First-principles data

1. CaCdO2 [P4/mmm, No. 123]: r²SCAN formation energy relative to the convex hull 2 meV/atom, cohesive energy (E_coh) 4.46 eV atom⁻¹, D_calc 5.74 g/cm3
2. YSc2ZrN4 [P2/m, No. 10]: r²SCAN wavelength at the reflectance minimum 660 nm, reflectivity at the dip 1 %
3. Ca2Ni3AgSb4 [P-4m2, No. 115]: r²SCAN (ρλ)_max (worst transport axis) 29.8 ×10⁻¹⁶ Ω m²
4. MgPt6Al5 [C2/m, No. 12]: r²SCAN optical absorption per unit volume of a small spherical particle in water between 400 and 700 nm 20 μm²/μm³, optical absorption per unit volume of a small spherical particle in water between 700 and 1350 nm 5.9 μm²/μm³
5. Fe4OF6 [P4_2/nmc, No. 137]: r2SCAN+U band gap pressure coefficient 15.5 meV/GPa, theoretical derivative of the band gap with respect to ln V -1.95 eV, theoretical rate of change of the minimum vertical gap with the natural logarithm of volume -2.00 eV, relative change in magnetic moment per unit volumetric strain, (dM/M)/(dV/V) 0.07, bulk modulus under hydrostatic loading 126 GPa
6. Ba2VO3(PO4) [Cm, No. 8]: r²SCAN formation energy relative to the convex hull 74 meV/atom, cohesive energy (E_coh) 5.87 eV atom⁻¹, D_calc 4.05 g/cm3
7. Sr2Rh2Sn3 [C2/m, No. 12]: r²SCAN mean atoms-in-molecules (AIM) charge on Sr 1.34 e, mean atoms-in-molecules (AIM) charge on Rh -1.09 e, mean atoms-in-molecules (AIM) charge on Sn -0.17 e
8. CoNiIr [Cmcm, No. 63]: r²SCAN atomic volume 12.1 Å3/atom